First-principles data

- BaSrPtBr in P21/m: HSEsol incompressibility 33 GPa
- MgHgGe2As4 in I-4, +2.4% uniaxial strain along [001]: DFT-PBEsol (remark: without LO-TO splitting) top zone-centre optical mode 289 cm-1
- ordered Sn0.125Ge0.125Si0.75 in R3: vdW-DF (remark: doubtful: it includes the strain energy of another functional's geometry) ΔE_f 0.29 eV per atom
- Mg2Y2CuAu3 in I4mm: vdW-DF calculated E_gap 0.00 eV
- Ti5Pt3 in Im-3m, on the lattice of Ti5Rh3: TM calculated E_gap 0.00 eV
- LaZnSi in I41md: DFT-PBEsol lowest zone-center optical phonon frequency (negative if imaginary) 98.50 cm-1, e-ph resistivity at room temperature (I ∥ ab) 118.4 micro-ohm cm, phonon-limited resistivity along the c axis at room temperature 111.5 micro-ohm cm, λ_e-ph 1.016, electron mean free path at room temperature 1.992 nm
- Sr2Se3 in I41md, at 2 GPa: BLYP atomic volume 29.1 Å3/atom
- SrRuIrGa2 in I-4m2: r2SCAN+SOC calculated E_gap 0.00 eV
- CdHg3STe3 in Amm2, +1.6% biaxial strain in the (001) plane, other dimensions held: r2SCAN+D4 ΔE vs. the undeformed cell 4.747 meV atom⁻¹, average of the two in-plane principal stresses (tension taken as positive) 1.409 GPa
- Rb2In2SiGe3O12 in P1: DFT-r2SCAN atomic volume 13.6 Å3/atom
- Ru3Ni3Ge2Si in P-62m: DFT (LDA) (remark: doubtful: it includes the strain energy of another functional's geometry) ΔE_f -0.36 eV per atom
- HfMoPt4 in Pmmm: PET-MAD-S 1.6 (machine-learned potential) lowest zone-center optical phonon frequency (negative if imaginary) 74.26 cm-1
- MgZnSn2As4 in Pc: PET-OMat-S (machine-learned potential) ΔE_f -0.24 eV per atom
- ThCdNAs in R-3m: DFT-r2SCAN ΔE_f -1.23 eV per atom
- AlB2-type ZrB2 in P6/mmm, +6.75% shear strain between [11-20] and [1-100]: HSE12+SOC (remark: without LO-TO splitting) top zone-centre optical mode 902 cm-1
- IrNiSn4 in P4/mmm: DFT-r2SCAN out-of-plane (c-axis) ρλ product 21.19 10⁻¹⁶ Ω m²
- Ba3GeSn2O9 in P-3m1, on the lattice of Ba3PbSn2O9: DFT-r2SCAN average nearest-neighbor distance ⟨d_NN⟩ 2.227 Å, avg. NN distance at the Ge site (6 neighbors) 2.005 Å
- NaSrSb in F-43m, on the lattice of NaSrAs: DFT-HSE06 calculated minimum direct band gap 2.269 eV
- Ag2GaBSSe3 in P1, +1% biaxial strain in the (001) plane: DFT-r2SCAN (remark: without LO-TO splitting) top zone-centre optical mode 594 cm-1
- Cd3Hg2Te5 in R3m: DFT-r2SCAN cell length a 4.644 Å, c 56.77 Å, ρ_calc 6.466 g cm⁻³, average nearest-neighbor distance ⟨d_NN⟩ 2.841 Å
- Te4O4Se3S in Cm: r2SCAN+D3(BJ) atomic volume 20.2 Å3/atom
- Pd3Au in R-3m: PBEsol+DMFT maximum PM-phase persistent d-shell moment 0.111 Bohr magnetons, largest instantaneous d-shell magnetic moment 0.699 Bohr magnetons, quasiparticle mass enhancement factor m*/m_b 1.204
- Rb5KO2Te in P4/mmm: HISS calculated minimum direct band gap 1.663 eV, Hill shear modulus 6.29 GPa, E_Hill 16.93 GPa, single-crystal elastic constant C11 31.16 GPa, single-crystal elastic constant C12 8.13 GPa, single-crystal elastic constant C13 15.23 GPa
- CaNbOsGa in F-43m: DFT-r2SCAN effective mass of electrons 0.19 m0
- Mn7Al2 in P-3m1: HSE03 (remark: doubtful) atomic volume 16.6 Å3/atom
- wurtzite beryllium monoxide in P63mc, +2% biaxial strain in the (10-10) plane: MS-B86bl ΔE vs. the undeformed cell 7.886 meV atom⁻¹, average of the two in-plane principal stresses (tension taken as positive) 9.088 GPa
- CaInGe in P3m1: DFT-PBEsol (remark: doubtful: differences from other cells or methods may come from unequal k-meshes, smearings or other settings) bulk resistivity at room temperature 57.0 micro-ohm cm
- Hf2NiSi2 in Immm: DFT-r2SCAN ΔE_f -0.87 eV per atom
- Sr3Ca3Ag4Zn2 in C2/m: DFT-PBEsol ΔE_f -0.20 eV per atom
- TiCuZnSn in Pmmm: vdW-DF-C09 lowest zone-center optical phonon frequency (negative if imaginary) 92.60 cm-1
- ordered NaSe0.5S0.5 in P63mc: DFT-PBEsol atomic volume 23.2 Å3/atom
- Ba4SiGeS4Se4 in Pm, +1.5% uniaxial strain along [010]: optPBE-vdW calculated E_gap 2.18 eV